Calculated properties

interstitial H near the Ge(110)/GeO2 interface (5.6 Å into the amorphous GeO2 from interface 2, bonded to 1 O at charge +1, bonded to 1 O at charge -1) was studied in TASK (remark: one site in one model; shallow levels aren't counted; its rebonding leaves an atom further out short of a bond; the H stays a proton, with its electrons on the stack's own atoms), where its equilibrium charge state at E_F = E_VBM of Ge equals 1 e and its q(E_F = E_C), Ge equals -1 e.